amorphous In-Ga oxide (In:Ga = 3:1), Ga atom (bonded to 5 O at 1.87 to 2.00 Å), defect-free, quenched sample 8 / DFT-r2SCAN (remark: such values missed their lab check; a learned potential made the glass) / ⁷¹Ga quadrupolar coupling constant C_Q: 23.0 MHz / η (EFG): 0.48